When the reaction AlH3* + CuI* → AlH3I* + Cu* on Cu(111) is calculated with rev-vdW-DF2 (remark: this method missed its lab check; close to its periodic image, so may depend on the cell's size; the barrier may be too low, as DFT didn't follow the whole path; a lower minimum lies just before the saddle; no saddle was found on the path), the energy of the proposed path's top above the separately adsorbed reactants is 0.30 eV. We ran r2SCAN on the Σ19 (32-50)[0001] symmetric tilt grain boundary in hcp Hf (remark: not checked against measurements) and found that its work of cleaving the perfect crystal on the boundary's planes is 4.07 J/m².